LaSeCl [F-43m] by G0W0+BSE (remark: doubtful) => E_b (lowest direct exciton) 0.685 eV, lowest bright exciton energy 3.666 eV, strong-absorption onset (α = 10 μm⁻¹) 3.524 eV, reflectivity at 589 nm 18.34 %, real refractive index (589 nm) 2.498
Ca3Sn2PbTe6 [C2/m] by PET-OMat-S (machine-learned potential) => formation energy per atom -0.99 eV/atom